r²SCAN+rVV10 gives PH<sub>4</sub>Cl (P4/nmm, tetragonal) an electron effective mass of 0.51 m0.